Crystal & Symmetry & Case & Functional & Remark & Result \\
\hline
SiHCl$_3$* → SiCl$_3$* + H* on Si-terminated HfSi(210) (b < c < a) & - & - & optB88-vdW//rev-vdW-DF2 & not checked against measurements & reaction energy (each species adsorbed separately) -0.41 eV \\
otherwise H-covered Si(110) & - & band of the Si-Cl stretch of Cl bonded to Si (mixed with the motion of the slab's own bonds; one mode per cell) at the reacting site after the step SiHCl3(g) → SiHCl2* + Cl* (at two bonded surface atoms (bare Si and bare Si)), 1.3 nm² cell & r2SCAN+rVV10 & the product may have lower forms & mean length of the stretching bonds 2.085 Å; Cartesian force constant between the bond's two atoms (along the bond) 12.9 eV/Å²; share of the named motion in the band 70 % \\
α-quartz SiO2 & P3221 & Sn on Si's site next to interstitial O, charge +1, spin 1/2, about C1 symmetry, nucleus: Si with 4 O at 1.60 to 1.62 Å, 3.5 Å from the atom with the most spin & HSE06 & the isotropic part lacks core polarization & principal ²⁹Si hyperfine value (smallest in size) 0.01 MHz; principal ²⁹Si hyperfine value (middle in size) 0.89 MHz; principal ²⁹Si hyperfine value (largest in size) 0.92 MHz \\
an O vacancy with added H near the interface of amorphous HfO2 on amorphous InGaZnO4 & - & 1.1 Å into the amorphous HfO2 from interface 1 & TASK & one site in one model; shallow levels aren't counted; the passivant doesn't stay bonded at the defect; a nearby site is lower; a lower state of another sort isn't counted; includes a wider rearrangement of the stack & stable charge across the gap of amorphous InGaZnO4 3 e \\